Calculated properties

O interstitial near the amorphous Al2O3/amorphous SiO2 interface, interface 2, 0.5 Å into a-Al2O3, charge +1: bonded to 1 O + 1 Si, charge -2: bonded to 1 Al + 1 Si
functional: hybrid DFT (HSE06)
remark: one site in one model; shallow levels aren't counted; the defect moves or rebonds away from this site
stable charge state at the a-Al2O3 VBM: 1 e
q at EF = E_CBM of amorphous Al2O3: -2 e